Computed values

Crystal & Space group & System & Method & Shear modulus (at small strain) [GPa] \\
\hline
MgAl$_2$O$_4$ (magnesium aluminum oxide) & No. 227 & spinel, shear system (111)[11$\bar{2}$], other stress components relaxed & r²SCAN & 78 \\